Simulation summary

MgIn₄ (space group I4/m) by DFT-r2SCAN (remark: metallic, and in good metals electrons carry most of the heat) -> bulk over shear modulus 7.86, longitudinal sound speed 2.82 km/s, transverse sound speed 0.93 km/s, mean sound speed 1.06 km/s, Debye temperature 108 K, minimum lattice thermal conductivity 0.31 W/(m K)
CaRhP (space group P2₁3) by DFT-r2SCAN (remark: metallic, and in good metals electrons carry most of the heat) -> bulk over shear modulus 4.73, longitudinal sound speed 5.13 km/s, transverse sound speed 2.08 km/s, mean sound speed 2.36 km/s, Debye temperature 261 K, minimum lattice thermal conductivity 0.71 W/(m K)
Li2CuSb (space group F-43m) by DFT-r2SCAN -> bulk over shear modulus 1.45, longitudinal sound speed 4.55 km/s, transverse sound speed 2.73 km/s, mean sound speed 3.02 km/s, Debye temperature 360 K, minimum lattice thermal conductivity 0.89 W/(m K)
Y2RuIrZn (space group Imm2) by DFT-r2SCAN (remark: metallic, and in good metals electrons carry most of the heat) -> bulk over shear modulus 2.99, longitudinal sound speed 4.36 km/s, transverse sound speed 2.10 km/s, mean sound speed 2.36 km/s, Debye temperature 259 K, minimum lattice thermal conductivity 0.65 W/(m K)
CaBi₂O₅ (space group Pbca) by DFT-r2SCAN -> bulk over shear modulus 2.02, longitudinal sound speed 4.31 km/s, transverse sound speed 2.35 km/s, mean sound speed 2.62 km/s, Debye temperature 314 K, minimum lattice thermal conductivity 0.81 W/(m K)
SrNiTeO6 (space group P312) by r²SCAN+U -> bulk over shear modulus 2.04, longitudinal sound speed 5.97 km/s, transverse sound speed 3.25 km/s, mean sound speed 3.63 km/s, Debye temperature 457 K, minimum lattice thermal conductivity 1.2 W/(m K)
Ti₂MnAl (space group P4/mmm) by DFT-r2SCAN (remark: metallic, and in good metals electrons carry most of the heat) -> bulk over shear modulus 1.85, longitudinal sound speed 7.19 km/s, transverse sound speed 4.03 km/s, mean sound speed 4.48 km/s, Debye temperature 548 K, minimum lattice thermal conductivity 1.4 W/(m K)
Sc₅Cu₄Al (space group P4/mmm) by DFT-r2SCAN (remark: metallic, and in good metals electrons carry most of the heat) -> bulk over shear modulus 2.07, longitudinal sound speed 5.62 km/s, transverse sound speed 3.05 km/s, mean sound speed 3.40 km/s, Debye temperature 390 K, minimum lattice thermal conductivity 0.97 W/(m K)
zircon-type ScAsO4 (space group I41/amd) by DFT-r2SCAN -> bulk over shear modulus 2.11, longitudinal sound speed 7.75 km/s, transverse sound speed 4.17 km/s, mean sound speed 4.66 km/s, Debye temperature 614 K, minimum lattice thermal conductivity 1.8 W/(m K)
ErMoO₄Cl (space group C2/m) by DFT-r2SCAN -> bulk over shear modulus 3.92, longitudinal sound speed 4.67 km/s, transverse sound speed 2.04 km/s, mean sound speed 2.30 km/s, Debye temperature 267 K, minimum lattice thermal conductivity 0.74 W/(m K)
CuAuTeSe3 (space group P21/m) by DFT-r2SCAN -> bulk over shear modulus 1.61, longitudinal sound speed 3.00 km/s, transverse sound speed 1.75 km/s, mean sound speed 1.94 km/s, Debye temperature 199 K, minimum lattice thermal conductivity 0.43 W/(m K)
BiGaAlSe₄ (space group P4/nnc) by r²SCAN+rVV10 -> bulk over shear modulus 1.25, longitudinal sound speed 3.14 km/s, transverse sound speed 1.95 km/s, mean sound speed 2.15 km/s, Debye temperature 214 K, minimum lattice thermal conductivity 0.44 W/(m K)